Calculated properties

## tetragonal GeO2, complex formed by O-site N and a vacant O site, charge +2, spin 1/2, about C2v symmetry, nucleus: O with 3 Ge at 1.87 to 1.93 Å, 2.77 Å from the atom with the most spin, mean of 4 alike
r2SCAN on HSE06 geometries results
remark: in a test radical the isotropic part was over 25% off the all-electron value
isotropic ¹⁷O hyperfine coupling a: -0.88 MHz
axial ¹⁷O hyperfine coupling b (A∥ = a + 2b): -2.11 MHz

## monoclinic HfO2, complex formed by Hf-site In and a vacant O site, charge 0, spin 1/2, on the O site with 3 Hf at a mean 2.08 Å, about C1 symmetry, nucleus: O with 2 Hf at 1.99 to 2.03 Å and 1 In at 2.21 Å, 2.21 Å from the atom with the most spin
HSE06 results
remark: this charge is never the stable one
isotropic ¹⁷O hyperfine coupling a: -38.8 MHz
axial ¹⁷O hyperfine coupling b (A∥ = a + 2b): -12.3 MHz
quadrupole coupling eQVzz/h of ¹⁷O: -2.01 MHz
field-gradient asymmetry η: 0.60
net spin on the atom (in its Voronoi cell): 0.083 electrons
net s spin on the atom (in its PAW sphere): 0.005 electrons

## wurtzite ZnO [P63mc, no. 186], Zn-site Pt, charge +1, spin 1/2, about Cs symmetry, nucleus: O with 3 Zn at 1.96 to 1.98 Å and 1 Pt at 2.21 Å, 2.21 Å from the atom with the most spin
HSE06 results
isotropic ¹⁷O hyperfine coupling a: -110 MHz
axial ¹⁷O hyperfine coupling b (A∥ = a + 2b): -38.7 MHz
quadrupole coupling eQVzz/h of ¹⁷O: -3.85 MHz
field-gradient asymmetry η: 0.24
net spin on the atom (in its Voronoi cell): 0.234 electrons
net s spin on the atom (in its PAW sphere): 0.014 electrons

## α-quartz SiO2 [P3221], Mg on Si's site next to N on O's site, charge +1, spin 1, about C1 symmetry, nucleus: O with 2 Si at 1.59 to 1.63 Å, 2.79 Å from the atom with the most spin
r2SCAN on HSE06 geometries results
remark: in a test radical the isotropic part was over 25% off the all-electron value
isotropic ¹⁷O hyperfine coupling a: -8.72 MHz
axial ¹⁷O hyperfine coupling b (A∥ = a + 2b): -2.29 MHz

## θ-Al2O3 [C2/m, no. 12], O-site N, charge +2, spin 1/2, on the O site with 3 Al at a mean 1.83 Å, about C1 symmetry, nucleus: O with 3 Al at 1.73 to 1.87 Å, 2.7 Å from the atom with the most spin
PBEsol on HSE06 geometries results
isotropic ¹⁷O hyperfine coupling a: -5.90 MHz
axial ¹⁷O hyperfine coupling b (A∥ = a + 2b): -5.22 MHz
quadrupole coupling eQVzz/h of ¹⁷O: 3.44 MHz
net spin on the atom (in its Voronoi cell): 0.030 electrons

## monoclinic Ga2O3, Ga-site Ni, charge -1, spin 1, on the Ga site with 6 O at a mean 2.00 Å, about Cs symmetry, nucleus: O with 2 Ga at 1.80 Å and 1 Ni at 2.01 Å, 2.01 Å from the atom with the most spin
r2SCAN on HSE06 geometries results
remark: in a test radical the isotropic part was over 25% off the all-electron value
isotropic ¹⁷O hyperfine coupling a: -31.4 MHz
axial ¹⁷O hyperfine coupling b (A∥ = a + 2b): -3.62 MHz

## tetragonal HfSiO4 [I41/amd, no. 141], vacant Hf site, charge -3, spin 1/2, about Cs symmetry, nucleus: O with 1 Si at 1.69 Å and 1 Hf at 2.35 Å, with the most spin
PBEsol on HSE06 geometries results
remark: this charge is never the stable one
isotropic ¹⁷O hyperfine coupling a: -15.6 MHz
axial ¹⁷O hyperfine coupling b (A∥ = a + 2b): -85.4 MHz
quadrupole coupling eQVzz/h of ¹⁷O: -8.59 MHz
net spin on the atom (in its Voronoi cell): 0.589 electrons

## monoclinic HfZrO4 [Pc, no. 7], O-site C, polar orthorhombic phase, Hf and Zr in alternate (001) planes, charge -1, spin 1/2, on the O site with 2 Hf and 2 Zr at a mean 2.19 Å, about C1 symmetry, nucleus: O with 2 Zr at 2.13 to 2.25 Å and 2 Hf at 2.15 to 2.27 Å, 2.53 Å from the atom with the most spin
PBEsol on HSE06 geometries results
remark: this charge is never the stable one
isotropic ¹⁷O hyperfine coupling a: -27.4 MHz
axial ¹⁷O hyperfine coupling b (A∥ = a + 2b): -11.4 MHz
quadrupole coupling eQVzz/h of ¹⁷O: -1.23 MHz
net spin on the atom (in its Voronoi cell): 0.075 electrons

## bixbyite In2O3 [Ia-3], Zn on In's site next to a vacancy of In, charge -1, spin 1/2, on the In site with 6 O at a mean 2.18 Å and the In site with 6 O at a mean 2.19 Å, about C1 symmetry, nucleus: O with 1 O at 1.31 Å and 1 In at 2.35 Å, 1.31 Å from the atom with the most spin
r2SCAN on HSE06 geometries results
remark: in a test radical the isotropic part was over 25% off the all-electron value
isotropic ¹⁷O hyperfine coupling a: -62.8 MHz
axial ¹⁷O hyperfine coupling b (A∥ = a + 2b): -72.6 MHz

## cubic MgO [Fm-3m, no. 225], O-site C, charge -1, spin 1/2, about D3d symmetry, nucleus: O with 6 Mg at 2.10 to 2.11 Å, 5.95 Å from the atom with the most spin, mean of 6 alike
HSE06 results
isotropic ¹⁷O hyperfine coupling a: -0.39 MHz
axial ¹⁷O hyperfine coupling b (A∥ = a + 2b): -0.18 MHz
quadrupole coupling eQVzz/h of ¹⁷O: 0.10 MHz
net spin on the atom (in its Voronoi cell): 0.001 electrons
net p spin on the atom (in its PAW sphere): 0.001 electrons

## monoclinic InGaZnO4 [P2/m, no. 10], Ga-site Tc, Ga and Zn ordered in rows, charge +3, spin 1/2, about Cs symmetry, nucleus: O with 1 Tc at 1.78 Å and 2 Zn at 2.12 Å, 1.78 Å from the atom with the most spin
DD-PBE0 on HSE06 geometries results
isotropic ¹⁷O hyperfine coupling a: -11.1 MHz
axial ¹⁷O hyperfine coupling b (A∥ = a + 2b): -24.8 MHz
quadrupole coupling eQVzz/h of ¹⁷O: 5.98 MHz
net spin on the atom (in its Voronoi cell): 0.132 electrons

## Si2N2O [Cmc21], vacancy of N, charge 0, spin 1/2, about C1 symmetry, nucleus: O with 2 Si at 1.63 to 1.64 Å, 3.88 Å from the atom with the most spin
r2SCAN on HSE06 geometries results
remark: a lower, rearranged state exists; the state is in doubt; in a test radical the isotropic part was over 25% off the all-electron value
isotropic ¹⁷O hyperfine coupling a: -28.7 MHz
axial ¹⁷O hyperfine coupling b (A∥ = a + 2b): -2.28 MHz